{"formula": "MnGeS4", "sg": "C2/m", "case": "sheet, 2 layers", "xc": "HSE06", "net magnetic moment μ [μ_B/atom]": 0.50}
{"formula": "Cs₂LiSb (010)", "sg": "Cmcm, no. 63", "case": "21.8 Å thick film", "xc": "r²SCAN", "surface energy per unit area [J m-2]": 0.44}
{"formula": "Na₂ZrTeO₆ (11-20)", "sg": "R-3, no. 148", "case": "11.1 Å thick film", "xc": "SevenNet-l3i5+D3(BJ) (machine-learned potential)", "surface energy per unit area [J m-2]": 1.40}
{"formula": "YNbN₂ (010)", "sg": "Pnma, no. 62", "case": "6.5 Å thick film", "xc": "PBEsol", "calculated VBM–CBM gap [eV]": 0.00}
{"formula": "Ir4Zn5", "sg": "I4/mmm", "case": "(110) surface, 5.6 Å film", "xc": "PBEsol", "surface energy per unit area [J m-2]": 2.58}
{"formula": "BaRhO₆I", "sg": "P312, no. 149", "xc": "HSE06", "calculated VBM–CBM gap [eV]": 3.22}
{"formula": "SrLaAgS2Te", "sg": "Cmcm", "case": "Bi substituting for Te, 25% Bi", "xc": "r2SCAN+rVV10", "remark": "doubtful: the k-mesh, or the interpolation on it, may be too coarse", "total spin moment m_s of the cell [Bohr magnetons]": 0.333, "maximum atom-resolved spin moment [Bohr magnetons]": 0.091}
{"formula": "Fe₉Ge", "sg": "C2/m, no. 12", "xc": "r²SCAN", "ΔE_f [eV atom⁻¹]": -0.05}
{"formula": "Sc₄RhCu₂Ga (10-10)", "sg": "R-3m, no. 166", "case": "4.0 Å thick film", "xc": "PBEsol", "surface energy per unit area [J m-2]": 1.62}
{"formula": "MgYAl", "case": "(10-10) surface slab, ~9 Å thick, outermost Y replaced by La", "xc": "HSE06", "work function Φ [eV]": 3.08}
{"formula": "Mn₃P (001)", "sg": "Cmcm, no. 63", "case": "8.6 Å thick film", "xc": "HSE06", "remark": "not the ground state", "net magnetic moment μ [μ_B/atom]": 2.99}
{"formula": "BaSrPd₂Zn₂", "sg": "P-3m1, no. 164", "case": "Au dopant on a Zn site, on 1 of 8 sublattice sites", "xc": "BEEF-vdW", "remark": "doubtful", "density of states N(E) averaged over approximately E_F ± 0.4 eV [states/eV per atom]": 0.394}
{"formula": "ZrTiV₄N₂", "sg": "Imma, no. 74", "xc": "PET-OMat-S (machine-learned potential)", "polycrystalline shear wave velocity [km s⁻¹]": 3.490, "Debye temperature Θ_D from the average sound velocity [K]": 501.4}
{"formula": "Mg₅VO₆", "sg": "C2/m, no. 12", "xc": "mBEEF", "net magnetic moment μ [μ_B/atom]": 0.25}
{"formula": "SnGe7SeTe7", "sg": "P1", "case": "neutral Ge vacancy (site 4 of 7), 32-atom cell, from the pure elements", "xc": "rMS-RPBEl", "remark": "doubtful: it includes the strain energy of another functional's geometry", "E_f [eV]": 0.05}
{"formula": "Ge2As2Te5", "sg": "P-3m1", "case": "In substituting for Te (next to 3 As), 1 in 20", "xc": "LDA", "remark": "doubtful: it includes the strain energy of another functional's geometry", "substitution energy [eV]": 0.20}